Simulation summary

InSn$_2$F$_5$ in #2, gap: G0W0, wavelength: 589, thickness: 500 | r²SCAN with independent particles and G0W0's gap | spread of the onset of absorption between polarisations: 0.23 eV | absorption coefficient at 589 nm: 0.00 per μm | limiting solar efficiency of a film 500 nm thick: 0.0 % | electronic permittivity by independent particles: 3.15 | Abbe number: 25.2